Computed values

O3 adsorbed on OH-terminated amorphous Ta2O5 (4.7 OH nm⁻²), adsorbed as the whole molecule, 0.79 per square nanometre by r²SCAN+rVV10 (remark: not checked against measurements; the gap nearly closes, so it's sensitive to the cell and method; one small patch, and a learned potential made the glass; the surface is metastable, as it has a lower form) → adsorption energy (negative if bound) -0.48 eV
CH3CH(CH3)OH on Si/Ti-terminated Ti5Si3(0001) by r²SCAN+rVV10//rev-vdW-DF2 (remark: the same calculation in rev-vdW-DF2 missed its lab check; run without spin, with rev-vdW-DF2's change with spin added; the program warned about an electronic state) → adsorption energy E_ads (negative = bound) -1.33 eV, formation energy w.r.t. CH4(g) + H2O(g) + H2(g) 1.05 eV
C2H6 bound to hydroxylated monoclinic HfO2(001), areal density of bridging OH 7.6/nm², adsorbed as the whole molecule, 0.95 per square nanometre by RPBE-D3//r²SCAN+rVV10 (remark: not checked against measurements) → adsorption energy (negative if bound) -0.32 eV
CHCCHO/Rh(100) by RPBE//rev-vdW-DF2 (remark: the same calculation in rev-vdW-DF2 missed its lab check) → adsorption energy E_ads (negative = bound) -2.69 eV, formation energy w.r.t. CH4(g) + H2O(g) + H2(g) 4.39 eV
SiH4* on PF3-precovered Ni-terminated δ-Ni2Si(100) (cell axes ordered b < a < c, 2.9 PF3 per nm²), simulation cell of 1.05 nm² in the surface plane by rev-vdW-DF2 (remark: this method missed its lab check on clean surfaces) → adsorption energy E_ads (negative = bound) -1.64 eV, change in E_ads with respect to the pristine surface (positive = less strongly bound) 0.05 eV
CoCp(CO)2 adsorbed on fluorinated bixbyite In2O3(111), with 3.4 bridging F per nm², adsorbed as the whole molecule, 0.56 per square nanometre by r²SCAN+rVV10 (remark: not checked against measurements) → adsorption energy (negative if bound) -1.21 eV
CH3 adsorbed on Ru(0001) precovered with 2.9 tmm per nm², 1.02 nm² cell, tmm: trimethylenemethane by rev-vdW-DF2 (remark: this method missed its lab check on clean surfaces) → adsorption energy E_ads (negative = bound) -1.84 eV, change in E_ads with respect to the pristine surface (positive = less strongly bound) 0.64 eV
Zr(CH3O)(MeCp)2(CH3) adsorbed on Al-terminated D023-ZrAl3(110) by RPBE//rev-vdW-DF2 (remark: the same calculation in rev-vdW-DF2 missed its lab check) → adsorption energy E_ads (negative = bound) 0.22 eV, formation energy relative to Zr(s), CH4(g), H2O(g) and H2(g) 13.77 eV
CO2 on Ge(100)(2×1) with a single OH and a single H on each dimer, the OH groups aligned on one side of the row, adsorbed as the whole molecule, 0.78 per square nanometre by HSE06-D3//r²SCAN+rVV10 (remark: not checked against measurements) → adsorption energy (negative if bound) -0.31 eV
Ni(iPr-amd)2 adsorbed on Al/Ni-terminated NiAl(110) precovered with 0.6 iPr-amd per nm², 1.64 nm² cell, iPr-amd: N,N'-diisopropylacetamidinate by optB88-vdW//rev-vdW-DF2 (remark: the same calculation in rev-vdW-DF2 missed its lab check on clean surfaces; the layer rearranges into a higher form than its reference, and a lower one may exist) → adsorption energy E_ads (negative = bound) -2.10 eV, change in E_ads with respect to the pristine surface (positive = less strongly bound) 0.27 eV
Pt(CH2CHCH2)2 adsorbed on Si-terminated PtSi(011) (axes b < a < c) precovered with 5.7 I per nm², 1.58 nm² cell by RPBE//rev-vdW-DF2 (remark: the same calculation in rev-vdW-DF2 missed its lab check on clean surfaces; the surface itself rearranges; the layer rearranges into a higher form than its reference, and a lower one may exist; an adsorbed state may be short-lived) → adsorption energy E_ads (negative = bound) 2.56 eV, change in E_ads with respect to the pristine surface (positive = less strongly bound) 4.97 eV
CH3CH(CH3)CH3 adsorbed on Al/Cu-terminated η2-CuAl (001) (b < c < a axis convention) by rev-vdW-DF2 (remark: this method missed its lab check) → adsorption energy E_ads (negative = bound) -0.40 eV, E_form using CH4 gas and H2 gas as references 1.50 eV
RuF4 on Al/Ru-terminated RuAl(110) by optB88-vdW//rev-vdW-DF2 (remark: the same calculation in rev-vdW-DF2 missed its lab check; some starts fell apart, so it may be short-lived) → adsorption energy E_ads (negative = bound) -5.46 eV, E_f [reference phases: Ru(s), HF(g), H2(g)] -1.75 eV
adsorbed SiH2Cl2 on iPr-amd-precovered (1.3 nm⁻²) Ni/Si-terminated NiSi(111), 1.54 nm² cell, iPr-amd: N,N'-diisopropylacetamidinate by rev-vdW-DF2 (remark: this method missed its lab check on clean surfaces) → adsorption energy E_ads (negative = bound) -0.53 eV
RuCp2 adsorbed on bare 4H-SiC(11-20), adsorbed as the whole molecule, 0.93 per square nanometre by HSE06-D3//r²SCAN+rVV10 (remark: the same calculation in r2SCAN+rVV10 missed its lab check; partly dissociated, with a bond stretched by over 18%) → adsorption energy (negative if bound) -3.44 eV
SiH3Cl* on Co/Si-terminated CoSi(100) precovered with 3.4 CO/nm², simulation cell of 1.17 nm² in the surface plane by rev-vdW-DF2 (remark: this method missed its lab check on clean surfaces; it may split as it lands) → adsorption energy E_ads (negative = bound) -1.68 eV
NH2 on the bare GaP(110) surface, adsorbed as the whole molecule, 0.80 per square nanometre by RPBE-D3//r²SCAN+rVV10 (remark: the same calculation in r2SCAN+rVV10 missed its lab check) → adsorption energy (negative if bound) -1.60 eV
atomic chlorine adsorbed on the Si-terminated (110) surface of Mo3Si with 11.8 preadsorbed nitrogen atoms per nm², simulation cell of 1.35 nm² in the surface plane by optB88-vdW//rev-vdW-DF2 (remark: the same calculation in rev-vdW-DF2 missed its lab check on clean surfaces; the surface itself rearranges; the layer rearranges into a higher form than its reference, and a lower one may exist; the layer has a lower arrangement that the search missed; may include a further rebuilding of the surface) → adsorption energy E_ads (negative = bound) -4.46 eV, change in E_ads with respect to the pristine surface (positive = less strongly bound) -1.15 eV
chd adsorbed on Mo(110) precovered with 1.1 PhMe per nm², 1.75 nm² cell, chd: 1,3-cyclohexadiene by RPBE//rev-vdW-DF2 (remark: the same calculation in rev-vdW-DF2 missed its lab check on clean surfaces) → adsorption energy E_ads (negative = bound) -0.71 eV
H2O on TaSi2(10-12) with Si termination and an O precoverage of 11.8 per nm², simulation cell of 1.53 nm² in the surface plane by r²SCAN+rVV10//rev-vdW-DF2 (remark: the same calculation in rev-vdW-DF2 missed its lab check on clean surfaces; the surface itself rearranges; the layer rearranges into a lower form than its reference) → adsorption energy E_ads (negative = bound) -1.01 eV, change in E_ads with respect to the pristine surface (positive = less strongly bound) -0.48 eV
atomic N adsorbed on fluorinated hexagonal La2O3(0001), with 15.0 F per nm², coverage of 0.83 × 10¹⁴ cm⁻² by r²SCAN+rVV10 (remark: not checked against measurements; one of several forms of this termination; the surface is metastable, as it has a lower form; a bond of the surface opens) → adsorption energy (negative if bound) -1.98 eV, energy of adsorption from half an isolated N2 molecule 2.82 eV
InMe3 adsorbed on hydroxylated tetragonal SrTiO3(001), SrO-ended, with 3.3 OH that bridge two Sr and 3.3 lattice OH per nm², adsorbed as the whole molecule, 0.83 per square nanometre by rev-vdW-DF2//r²SCAN+rVV10 (remark: not checked against measurements; the real surface's reconstruction is left out; the surface is metastable, as it has a lower form; a bond of the surface opens) → adsorption energy (negative if bound) -1.36 eV
Al(Me-amd)(C2H5)2 adsorbed on Al-terminated Ni2Al3(10-11), Me-amd: N,N'-dimethylacetamidinate by r²SCAN+rVV10//rev-vdW-DF2 (remark: the same calculation in rev-vdW-DF2 missed its lab check) → adsorption energy E_ads (negative = bound) -2.45 eV, formation energy relative to Al(s), CH4(g), NH3(g) and H2(g) 4.56 eV
Si2H6 adsorbed on Si-terminated CoSi2(111) precovered with 0.7 iPr-dad per nm², 1.49 nm² cell, iPr-dad: 1,4-diisopropyl-1,4-diazabutadiene by r²SCAN+rVV10//rev-vdW-DF2 (remark: the same calculation in rev-vdW-DF2 missed its lab check on clean surfaces) → adsorption energy E_ads (negative = bound) -0.44 eV